## orthorhombic Ti₂TaMo₃ (space group Cmmm, #65), +2% biaxial strain in the (001) plane
PBEsol results
N(E) within ~0.2 eV of EF: 1.011 states/eV per atom
total energy per atom referenced to zero strain: 9.433 meV per atom
average in-plane stress (tensile positive): 5.024 GPa

## Sr2OsH6 (space group Fm-3m)
HSE06@PBE results
calculated band gap: 3.69 eV

## hexagonal ZnIn₂S₄ (space group P6₃mc, #186), -3% uniaxial strain along [1-100]
r2SCAN+rVV10 results
total energy per atom referenced to zero strain: 5.450 meV per atom
uniaxial tensile stress (negative in compression): -2.505 GPa

## tetragonal Pb₂ZrTiO₆ (space group P4/mmm, #123), started as Cmmm
MACE-MPA-0 (machine-learned potential) results
mean atomic volume: 13.7 Å³ per atom

## Mn4PtO5 (space group P2/m)
PBE+U results
mean atomic volume: 13.3 Å³ per atom

## hexagonal SrScCu₁₀ (space group P6/mmm, #191), +3% uniaxial strain along [0001]
PBE results
mean atomic volume: 15.5 Å³ per atom

## trigonal CdSiCS (space group P3m1, #156), -1.5% uniaxial strain along [0001], other dimensions held
PBE results
softest optical mode frequency at q = 0 (negative if unstable): 78.27 cm-1

## HfTi7Si8 (space group Cm), -1.6% uniaxial strain along [010]
r2SCAN results
mean atomic volume: 15.0 Å³ per atom